With r2SCAN+rVV10 with HSE06 band edges, we obtain for S on Cd's site in Cd5TeS4 in I-4m2 (site 4e at 0 0 0.19) a luminescence band width at 300 K for capture of a hole by the defect with charge -2 of 0.27 eV. Calculations on interstitial O in ZrGeO4 in I41/a with r2SCAN with HSE06 band edges yield an emission linewidth at 300 K for electron capture by the +1 charge state of 0.66 eV. With r2SCAN with HSE06 band edges, we obtain for an Ag vacancy defect in Ag2O3 (disilver trioxide) in Fdd2, no. 43 an emission linewidth at 300 K for electron capture by the +2 charge state of 0.47 eV. Calculations on Pm on Ge's site in BeGeP2 in I-42d with r2SCAN with HSE06 band edges yield an emission linewidth at 300 K for electron capture by the 0 charge state of 0.33 eV. With r2SCAN with HSE06 band edges, we obtain for S on F's site in BaWTeO5F2 in P21/c (site 4e at 0.0 0.67 0.97) (remark: further charges may be stable) an emission linewidth at 300 K for electron capture by the 0 charge state of 0.61 eV. With r2SCAN+rVV10 with HSE06 band edges, we obtain for a Se-on-Zn antisite in cadmium zinc selenide (Cd2ZnSe3) in Imm2, no. 44 (remark: further charges may be stable) an emission linewidth at 300 K for electron capture by the +1 charge state of 0.41 eV. With r2SCAN+rVV10 with HSE06 band edges, we obtain for Sc replacing Mg in rubidium magnesium arsenide (Rb2Mg5As4) in Cmcm, no. 63 (crystallographic site 8f, atomic coordinates (0, 0.36, 0.61)) (remark: further charges may be stable) a luminescence band width at 300 K for capture of a hole by the defect with charge 0 of 0.29 eV. Calculations on C replacing O in silver niobium oxide (AgNb3O8) in Ibam, no. 72 (8j site at (0.01, 0.17, 0)) with r2SCAN with HSE06 band edges (remark: further charges may be stable) yield a luminescence band width at 300 K for capture of a hole by the defect with charge -2 of 0.45 eV. With r2SCAN+rVV10 with HSE06 band edges, we obtain for Sb replacing Ge in layered monoclinic germanium(IV) sulfide (Wyck. 4e, frac. coords [0.34, 0.5, 0.7]) an emission linewidth at 300 K for electron capture by the +1 charge state of 0.48 eV. Calculations on V on Ga's site in chalcopyrite GaAlAs2 in I-42d with r2SCAN with HSE06 band edges yield a luminescence band width at 300 K for capture of a hole by the defect with charge -1 of 0.19 eV. Calculations on an As vacancy defect in ordered LiBaSb0.5As0.5 in P-6m2, no. 187 with r2SCAN+rVV10 with HSE06 band edges yield an emission linewidth at 300 K for electron capture by the +2 charge state of 0.31 eV. Calculations on Al replacing Si in pectolite (NaCa2Si3O8(OH)) (atomic position 2i: 0.15, 0.55, 0.78) with r2SCAN with HSE06 band edges yield an emission linewidth at 300 K for electron capture by the 0 charge state of 1.03 eV. With r2SCAN with HSE06 band edges, we obtain for a S vacancy defect in MgS (magnesium sulphide) in R3m, no. 160 (site 3a: 0 0 0.31) a luminescence band width at 300 K for capture of a hole by the defect with charge +1 of 0.65 eV. With r2SCAN with HSE06 band edges, we obtain for a Ge vacancy defect in alpha-PbO2-type germania (remark: further charges may be stable) a luminescence band width at 300 K for capture of a hole by the defect with charge -2 of 0.48 eV. Calculations on a native Te interstitial in ordered Hg0.125Cd0.875Te in F-43m, no. 216 with HSE06 yield an emission linewidth at 300 K for electron capture by the +1 charge state of 0.23 eV. Calculations on an O vacancy defect in strontium copper zinc oxide (Sr9Cu2Zn4O14) in C2/m, no. 12 (atomic position 4i: 0.08, 0, 0.59) with r2SCAN with HSE06 band edges yield an emission linewidth at 300 K for electron capture by the +2 charge state of 0.53 eV. With r2SCAN with HSE06 band edges, we obtain for Sm replacing Na in sodium uranium fluoride (Na2UF8) in I4/mmm, no. 139 (remark: further charges may be stable) a luminescence band width at 300 K for capture of a hole by the defect with charge +1 of 0.48 eV. With DD-RSH-CAM, we obtain for Mo replacing vanadium in zircon scandium vanadate (remark: further charges may be stable) a luminescence band width at 300 K for capture of a hole by the defect with charge 0 of 0.86 eV. With r2SCAN with HSE06 band edges, we obtain for Si on B's site in BaAl(BO3)F2 in P-62c (remark: further charges may be stable) a luminescence band width at 300 K for capture of a hole by the defect with charge -1 of 0.86 eV. Calculations on C replacing N in h-boron nitride in P6_3/mmc, no. 194 with r2SCAN+rVV10 with HSE06 band edges (remark: further charges may be stable; The perfect crystal gains by a distortion that a defect or a carrier set off in another calculation, so it is probably unstable at 0 K, and these numbers are for the undistorted form) yield a luminescence band width at 300 K for capture of a hole by the defect with charge -1 of 0.54 eV. Calculations on a S vacancy defect in Sr2P2S6 in P2_1/c, no. 14 (Wyck. 4e, frac. coords [0.36, 0.5, 0.26]) with r2SCAN with HSE06 band edges (remark: further charges may be stable) yield an emission linewidth at 300 K for electron capture by the +1 charge state of 0.53 eV. With r2SCAN with HSE06 band edges, we obtain for interstitial H in lutetium titanium oxide (Lu2Ti4O11) in C2/c, no. 15 (remark: further charges may be stable) a luminescence band width at 300 K for capture of a hole by the defect with charge 0 of 0.64 eV. With r2SCAN+rVV10 with HSE06 band edges, we obtain for a Se vacancy defect in ordered CdTe0.2Se0.8 in P3m1, no. 156 (site 1a: 0 0 0.12) (remark: further charges may be stable) a luminescence band width at 300 K for capture of a hole by the defect with charge +1 of 0.29 eV. With r2SCAN with HSE06 band edges, we obtain for Fe replacing Mg in copper magnesium vanadium oxide (CuMgVO4) in Cmcm, no. 63 an emission linewidth at 300 K for electron capture by the +1 charge state of 0.39 eV.